DFT results

With rMS-RPBEl, we obtain for V$_{4}$Mn$_{3}$Mo (space group Im-3m, No. 229) (remark: doubtful) a density of states within about 0.4 eV of the Fermi energy of 0.545 states/eV per atom, a spin polarization near the Fermi level of -16.89 % and a largest local spin magnetic moment μ$_{spin}$ of 2.240 μ_B.

With LAK, we obtain for TiWAl$_{6}$ (space group C2/m, No. 12) a density of states within about 0.4 eV of the Fermi energy of 0.221 states/eV per atom.

Calculations on Rh$_\text{Si}$ in Nb$_{3}$Si$_{2}$ (space group P4/mbm, No. 127) (1/12 substitution) with PBEsol yield a density of states within about 0.4 eV of the Fermi energy of 0.524 states/eV per atom.

Calculations on TaTi$_{2}$Sn$_{2}$Se$_{10}$ (space group P3m1, No. 156) with SCAN+rVV10 yield a density of states within about 0.4 eV of the Fermi energy of 0.289 states/eV per atom.

With vdW-DF-C09, we obtain for K$_\text{La}$ (14-fold site) in La$_{4}$YCu$_{5}$ (space group P4/mmm, No. 123) (K doping level: 25%) a density of states within about 0.4 eV of the Fermi energy of 0.925 states/eV per atom.

With r²SCAN+SOC, we obtain for S$_\text{B}$ (next to 1 B and 2 C) in YB$_{2}$C (space group Pbam, No. 55) (1/16 substitution) a density of states within about 0.4 eV of the Fermi energy of 0.210 states/eV per atom.

With PBEsol, we obtain for MgRh$_{4}$In$_{3}$ (space group I4/mmm, No. 139) a density of states within about 0.4 eV of the Fermi energy of 0.263 states/eV per atom, a G$_{H}$ of 80.44 GPa, a Hill Young's modulus E$_{H}$ of 207.6 GPa, an elastic constant C$_{11}$ of 282.9 GPa, an elastic constant C$_{12}$ of 88.39 GPa and an elastic constant C$_{13}$ of 124.7 GPa.

With r²SCAN, we obtain for Ti2IrGe2 (space group P4/mnc) a density of states within about 0.4 eV of the Fermi energy of 0.639 states/eV per atom.

With PBEsol, we obtain for Mn$_\text{Sc}$ (next to 3 In, 3 Sb and 2 Sc) in Sc$_{10}$In$_{3}$Sb$_{3}$ (space group P-62m, No. 189) (1/20 substitution) a density of states within about 0.4 eV of the Fermi energy of 0.875 states/eV per atom, a spin polarization near the Fermi level of -0.58 %, a net μ$_{spin}$ per cell of 2.84 μ_B and a largest local spin magnetic moment μ$_{spin}$ of 3.380 μ_B.

With r²SCAN, we obtain for Y$_{2}$ScZr$_{3}$N$_{6}$ (space group C2/m, No. 12) a density of states within about 0.4 eV of the Fermi energy of 0.223 states/eV per atom.

With MS-PBEl, we obtain for O$_\text{F}$ in KFeF$_{3}$ (space group Pm-3m, No. 221) (O doping level: 8.33%) a density of states within about 0.4 eV of the Fermi energy of 0.220 states/eV per atom, a spin polarization near the Fermi level of -97.66 %, a net μ$_{spin}$ per cell of 17 μ_B and a largest local spin magnetic moment μ$_{spin}$ of 3.874 μ_B.

With PBEsol, we obtain for a vanadium-for-strontium substitution in infinite-layer SrCuO$_{2}$ (space group P4/mmm, No. 123) (1/8 substitution) a density of states within about 0.4 eV of the Fermi energy of 0.233 states/eV per atom, a spin polarization near the Fermi level of 28.92 %, a net μ$_{spin}$ per cell of 1.333 μ_B and a largest local spin magnetic moment μ$_{spin}$ of 1.192 μ_B.

Calculations on Cu$_\text{i}^{×}$ in In$_{5}$GaP$_{2}$Sb$_{4}$ (space group Cm, No. 8) (24-atom supercell) with HSE06 yield a density of states within about 0.4 eV of the Fermi energy of 0.143 states/eV per atom.

With WC, we obtain for Ba$_{3}$NbSn$_{2}$O$_{9}$ (space group P-3m1, No. 164) a density of states within about 0.4 eV of the Fermi energy of 0.160 states/eV per atom.

Calculations on a neutral Mn-on-As antisite (next to 3 Mn and 6 Nb) in NbMnAs (space group P-62m) (27-atom cell) with HISS (remark: not the ground state; doubtful: the cells may be in different spin or electronic states, so their differences needn't come from the stated change) yield a density of states within about 0.4 eV of the Fermi energy of 0.385 states/eV per atom, a spin polarization near the Fermi level of 14.04 % and a net μ$_{spin}$ per cell of 37.57 μ_B.

With r²SCAN, we obtain for RuCo$_{4}$Ni$_{3}$ (space group Pmmm, No. 47) a density of states within about 0.4 eV of the Fermi energy of 0.879 states/eV per atom, a spin polarization near the Fermi level of -53.44 % and a largest local spin magnetic moment μ$_{spin}$ of 2.045 μ_B.

With HSEsol, we obtain for Sc$_\text{Pt}^{×}$ (11-fold site) in ScPt$_{5}$P (space group P4/mmm, No. 123) (28-atom supercell) a density of states within about 0.4 eV of the Fermi energy of 0.230 states/eV per atom.

With r²SCAN+rVV10, we obtain for Zn$_\text{Zr}$ in Co$_{2}$ZrSi$_{2}$ (space group I4/mmm, No. 139) (1/5 substitution) a density of states within about 0.4 eV of the Fermi energy of 0.460 states/eV per atom.

With LAK, we obtain for Ru$_{5}$Pt$_{3}$Al$_{8}$ (space group Pm-3m, No. 221) (remark: doubtful) a density of states within about 0.4 eV of the Fermi energy of 0.218 states/eV per atom.

Calculations on ordered Hf$_{4.5}$Ti$_{0.5}$N$_{2}$ (space group P1, No. 1) (large pair separation) with HSE06 yield a density of states within about 0.4 eV of the Fermi energy of 0.400 states/eV per atom.

With mBEEF, we obtain for Zr$_{6}$NO (space group P-31c, No. 163) a density of states within about 0.4 eV of the Fermi energy of 0.639 states/eV per atom.

Calculations on a neutral La vacancy (site 2 of 5) in La14InSn (space group P4/mmm) (32-atom cell) with PBEsol yield a density of states within about 0.4 eV of the Fermi energy of 1.369 states/eV per atom.

With PBEsol, we obtain for Mn$_\text{Fe}$ (next to 4 Fe and 4 Ni) in Fe$_{6}$Co$_{2}$PtNi (space group P4mm, No. 99) (Mn doping level: 8.33%) a density of states within about 0.4 eV of the Fermi energy of 0.936 states/eV per atom, a spin polarization near the Fermi level of -29.61 %, a net μ$_{spin}$ per cell of 40.4 μ_B and a largest local spin magnetic moment μ$_{spin}$ of 2.917 μ_B.

With rMS-RPBEl, we obtain for Nb$_{2}$GaC (space group R-3m, No. 166) a density of states within about 0.4 eV of the Fermi energy of 0.462 states/eV per atom.

With rMS-RPBEl, we obtain for Ge substituting for C (next to 3 Ta and 3 V) in Ta3V2C5 (space group C2/m) (1 in 15) a density of states within about 0.4 eV of the Fermi energy of 0.357 states/eV per atom.

Calculations on Mg2Rh3In (space group Cmmm) with OFR2 yield a density of states within about 0.4 eV of the Fermi energy of 0.512 states/eV per atom.

With r²SCAN, we obtain for Si substituting for Ga in Ba2Mg2Ga (space group P-1) (1 in 6) a density of states within about 0.4 eV of the Fermi energy of 0.588 states/eV per atom.

Calculations on V$_\text{Pt}^{×}$ (5-fold site) in Ca$_{2}$RuPt$_{3}$Si$_{4}$ (space group P-4m2, No. 115) (30-atom supercell) with HSE06 yield a density of states within about 0.4 eV of the Fermi energy of 0.287 states/eV per atom.

With optB88-vdW, we obtain for Zr$_{3}$GeN (space group Cmcm, No. 63) a density of states within about 0.4 eV of the Fermi energy of 0.486 states/eV per atom.

With r²SCAN, we obtain for Ir substituting for Ru in Sc4RuPd3 (space group P4/mmm) (1 in 4) a density of states within about 0.4 eV of the Fermi energy of 0.506 states/eV per atom.

Calculations on a neutral Sb-on-Ag antisite in Pd6AgSb (space group P4/mmm) (32-atom cell) with r²SCAN+rVV10 yield a density of states within about 0.4 eV of the Fermi energy of 0.646 states/eV per atom.

With HSE06, we obtain for Sr$_\text{Mg}^{×}$ in Sr$_{6}$Mg$_{2}$N (space group Fm-3m, No. 225) (36-atom supercell) a density of states within about 0.4 eV of the Fermi energy of 0.772 states/eV per atom.